Computed values

We ran rev-vdW-DF2//r2SCAN+rVV10 on a neutral S atom on Si's site in clean Si(001)-2×1, with its top layer of As (2.36 nm² cell) (remark: r2SCAN+rVV10 missed its lab check; may include the trapping of the dopant's carrier; the dopant has lost some of that site's bonds) and found that its segregation energy from the ninth atomic layer to the fourth atomic layer (between the dimer rows) (negative if favourable) is 0.12 eV.